First-principles data

When the etch step (*O)2SiF2 + HF(g) + H2O(g) → (*O)SiF3 + *OH + H2O(g) (HF breaking the Si-O back bond, with H2O as the proton's relay) on amorphous SiO2 with an OH coverage of 4.1 nm⁻² (at a site where one Si atom starts bonded to F at 1.58, F at 1.58, O at 1.59, O at 1.61 Å, 1.45 nm² cell) is calculated with RPBE//r²SCAN+rVV10 (remark: not checked against measurements; one patch of a glass that a learned potential made; one site of one small amorphous model; the reference surface relaxed to a lower form; the surface is metastable, as it has a lower form), the co-adsorption energy of both molecules before reaction (negative if bound) is -0.65 eV, the reaction energy (from the separated reactants to the separated products) is -0.14 eV, the reaction energy (from the separated reactants to the separated products, at the best site found) is -0.57 eV and the reaction energy (from the separated reactants to the adsorbed products, before desorption) is -0.43 eV.